Calculated properties

HISS predicts that a Rh-for-Hf substitution in monoclinic HfO2 (net spin 0 μB at charge -1 and 1 μB at charge -2) (remark: such values missed their lab check) has a lattice relaxation energy in charge state -1, starting from the relaxed structure of charge state -2 of 1.55 eV, a HR factor, q = -1, starting at the q = -2 geometry of 32, an effective vibrational energy ħΩ of the charge -1 state along the -1/-2 configuration coordinate of 44 meV, a lattice relaxation energy in charge state -2, starting from the relaxed structure of charge state -1 of 1.45 eV, a HR factor, q = -2, starting at the q = -1 geometry of 35 and an effective vibrational energy ħΩ of the charge -2 state along the -1/-2 configuration coordinate of 37 meV.